First-principles data

1. YCr(BO3)2 (R-3), transition: either: HSE06 fit to orders paramagnetic Curie temperature θp by energy-mapping analysis with HSE06 7 K